Computed values

Compound & Case & Functional & Result \\
\hline
gas-phase protolytic ligand exchange between NbF$_5$ and CH$_3$C(O)OH forming Nb(CH$_3$C(O)O)F$_4$ and HF & - & ωB97X-D3(BJ) & activation entropy at 298 K and 1 bar (from separated reactants, singlet path) -178.7 J/(mol K); zero-point contribution to the activation enthalpy (from separated reactants, singlet path) 0.4 kJ/mol \\
gas-phase ligand exchange Cu(dmap)2 + AlCl3 → Cu(dmap)Cl + Al(dmap)Cl2 & dmap: 1-dimethylamino-2-propoxide & ωB97X-D3(BJ) & activation entropy at 298 K and 1 bar (from separated reactants, doublet path) -210.3 J/(mol K); zero-point contribution to the activation enthalpy (from separated reactants, doublet path) 8.9 kJ/mol \\
the gas-phase protolysis WF4I2 + HI → WF3I3 + HF & - & ωB97X-D3(BJ) & activation entropy at 298 K and 1 bar (from separated reactants, singlet path) -140.4 J/(mol K); zero-point contribution to the activation enthalpy (from separated reactants, singlet path) 1.2 kJ/mol \\
metathesis reaction MoF$_5$ + SiCl$_4$ → MoClF$_4$ + SiCl$_3$F in the gas phase & - & ωB97X-D3(BJ) & activation entropy at 298 K and 1 bar (from separated reactants, doublet path) -179.8 J/(mol K); zero-point contribution to the activation enthalpy (from separated reactants, doublet path) 4.0 kJ/mol \\
the gas-phase oxidative addition RhCl(CO)2 + PH3 → RhH(PH2)Cl(CO)2 & - & ωB97X-D3(BJ) & activation entropy at 298 K and 1 bar (from separated reactants, singlet path) -152.4 J/(mol K); zero-point contribution to the activation enthalpy (from separated reactants, singlet path) 2.7 kJ/mol \\
the gas-phase protolysis TaHCl4 + H2 → TaH2Cl3 + HCl & - & ωB97X-D3(BJ) & activation entropy at 298 K and 1 bar (from separated reactants, singlet path) -109.4 J/(mol K); zero-point contribution to the activation enthalpy (from separated reactants, singlet path) 8.4 kJ/mol \\
reaction of Nb(CH$_3$)$_3$Cl$_2$ with HCOOH to form Nb(HCOO)(CH$_3$)$_3$Cl and HCl in the gas phase & - & ωB97X-D3(BJ) & activation entropy at 298 K and 1 bar (from separated reactants, singlet path) -183.2 J/(mol K); zero-point contribution to the activation enthalpy (from separated reactants, singlet path) -7.0 kJ/mol \\
gas-phase protolysis Pt(CH3)3Cp + N2H4 → Pt(NH2NH)(CH3)2Cp + CH4 & - & ωB97X-D3(BJ) & activation entropy at 298 K and 1 bar (from separated reactants, singlet path) -180.9 J/(mol K); zero-point contribution to the activation enthalpy (from separated reactants, singlet path) -10.8 kJ/mol \\